With PBEsol, we obtain for NbAsP (space group C2/m, monoclinic) (+1.2% shear strain between [001] and [010]) a total energy per atom referenced to zero strain of 0.814 meV/atom and a shearing stress of 1.304 GPa.
With PBEsol, we obtain for Cs$_2$Al$_2$P$_2$S (space group C2/m, monoclinic) (-2% biaxial strain in the (001) plane) a total energy per atom referenced to zero strain of 5.681 meV/atom and a direction-averaged in-plane stress σ$_{ip}$ (positive for tension) of -1.737 GPa.
Calculations on ZnHgS2 (space group Pmn21) (+0.75% biaxial strain in the (001) plane) with r2SCAN yield a total energy per atom referenced to zero strain of 0.828 meV/atom and a direction-averaged in-plane stress σ$_{ip}$ (positive for tension) of 0.793 GPa.
Calculations on Al (space group Fm-3m) (-1.2% uniaxial strain along [111]) with MEAM (force field) yield a total energy per atom referenced to zero strain of 0.626 meV/atom and a longitudinal stress in uniaxial tension (+) or compression (−) of -1.009 GPa.
With rVV10, we obtain for PdTeO3 (space group P21/m) (+1% biaxial strain in the (001) plane) a total energy per atom referenced to zero strain of 0.393 meV/atom and a direction-averaged in-plane stress σ$_{ip}$ (positive for tension) of 0.376 GPa.
Calculations on LiLu$_2$RuO$_6$ (space group P2$_1$/c, monoclinic) (-2.4% uniaxial strain along [010], other dimensions held) with PET-OMat-S (machine-learned potential) yield a total energy per atom referenced to zero strain of 5.630 meV/atom and a longitudinal stress in uniaxial tension (+) or compression (−) of -6.792 GPa.
With r2SCAN+SOC, we obtain for ZB InP (+3.6% shear strain between [110] and [001]) a total energy per atom referenced to zero strain of 4.781 meV/atom and a shearing stress of 1.653 GPa.
Calculations on MgZn$_2$O$_3$ (space group I4/mmm, tetragonal) (+1.5% biaxial strain in the (001) plane) with PET-MAD-S 1.6 (machine-learned potential) yield a total energy per atom referenced to zero strain of 3.435 meV/atom and a direction-averaged in-plane stress σ$_{ip}$ (positive for tension) of 3.682 GPa.
Calculations on MoNiAl$_2$ (space group Fm$\bar{3}$m, cubic) (+2% biaxial strain in the (001) plane) with AM05 (remark: doubtful) yield a total energy per atom referenced to zero strain of 6.959 meV/atom.
With PBEsol, we obtain for Mg$_2$ZnN$_2$ (space group I4/mmm, tetragonal) (-1% uniaxial strain along [100]) a total energy per atom referenced to zero strain of 0.958 meV/atom and a longitudinal stress in uniaxial tension (+) or compression (−) of -2.486 GPa.
Calculations on ordered In$_{0.5}$Ga$_{0.25}$Al$_{0.25}$Sb$_{0.75}$As$_{0.25}$ (space group P1, triclinic) (+2% biaxial strain in the (001) plane) with r2SCAN yield a total energy per atom referenced to zero strain of 5.779 meV/atom and a direction-averaged in-plane stress σ$_{ip}$ (positive for tension) of 1.495 GPa.
With LDA, we obtain for BaSi$_2$ (space group P6/mmm, hexagonal) (-3% biaxial strain in the (11-20) plane) (remark: doubtful) a total energy per atom referenced to zero strain of 13.38 meV/atom.
Calculations on MgSc$_2$GeO$_6$ (space group P$\bar{3}$m1, trigonal) (+1.6% biaxial strain in the (0001) plane) with r2SCAN yield a total energy per atom referenced to zero strain of 3.700 meV/atom and a direction-averaged in-plane stress σ$_{ip}$ (positive for tension) of 3.042 GPa.
With PET-MAD-S 1.6 (machine-learned potential), we obtain for InN (space group F$\bar{4}$3m, cubic) (+2% uniaxial strain along [110], other dimensions held) a total energy per atom referenced to zero strain of 4.220 meV/atom and a longitudinal stress in uniaxial tension (+) or compression (−) of 4.362 GPa.
Calculations on ScRhAu$_2$ (space group P4/mmm, tetragonal) (-3% uniaxial strain along [110]) with MS2 (remark: doubtful) yield a total energy per atom referenced to zero strain of 9.772 meV/atom.
Calculations on 2H-AlP (+1.6% biaxial strain in the (0001) plane, other dimensions held) with GFN1-xTB (tight binding) yield a total energy per atom referenced to zero strain of 5.561 meV/atom and a direction-averaged in-plane stress σ$_{ip}$ (positive for tension) of 2.483 GPa.
Calculations on ordered CdS$_{0.6}$Te$_{0.4}$ (space group I$\bar{4}$m2, tetragonal) (-1.5% uniaxial strain along [001]) with optB88-vdW yield a total energy per atom referenced to zero strain of 0.420 meV/atom and a longitudinal stress in uniaxial tension (+) or compression (−) of -0.284 GPa.
Calculations on GeZr$_2$S$_3$Se$_3$ (space group P3m1, trigonal) (-0.75% biaxial strain in the (10-10) plane) with LDA yield a total energy per atom referenced to zero strain of 0.670 meV/atom and a direction-averaged in-plane stress σ$_{ip}$ (positive for tension) of -0.706 GPa.
Calculations on Cu$_2$SiS$_3$ (space group Cmc2$_1$, orthorhombic) (+2.25% biaxial strain in the (010) plane) with r2SCAN-L yield a total energy per atom referenced to zero strain of 7.738 meV/atom and a direction-averaged in-plane stress σ$_{ip}$ (positive for tension) of 3.164 GPa.
Calculations on high-pressure clinoenstatite (MgSiO$_3$) (space group C2/c, monoclinic) (-2.25% biaxial strain in the (001) plane, other dimensions held) with PBEsol yield a total energy per atom referenced to zero strain of 9.628 meV/atom and a direction-averaged in-plane stress σ$_{ip}$ (positive for tension) of -7.196 GPa.
With r2SCAN, we obtain for ordered In$_{0.25}$Ga$_{0.75}$P$_{0.75}$Sb$_{0.25}$ (space group P3m1, trigonal) (+1.6% biaxial strain in the (11-20) plane, other dimensions held) a total energy per atom referenced to zero strain of 6.139 meV/atom and a direction-averaged in-plane stress σ$_{ip}$ (positive for tension) of 2.509 GPa.
Calculations on Rb$_3$WO$_3$F$_3$ (space group R3, rhombohedral) (+3% shear strain between [1-100] and [11-20]) with PET-MAD-S 1.6 (machine-learned potential) yield a total energy per atom referenced to zero strain of 0.515 meV/atom and a shearing stress of 0.311 GPa.
With PET-OMat-S (machine-learned potential), we obtain for Zr2PdAl3 (space group R-3m) (+3% uniaxial strain along [1-100], other dimensions held) a total energy per atom referenced to zero strain of 9.645 meV/atom and a longitudinal stress in uniaxial tension (+) or compression (−) of 5.714 GPa.
With LDA, we obtain for BiBr$_3$ (space group C2/m, monoclinic) (+1% biaxial strain in the (001) plane) a total energy per atom referenced to zero strain of 0.624 meV/atom and a direction-averaged in-plane stress σ$_{ip}$ (positive for tension) of 0.314 GPa.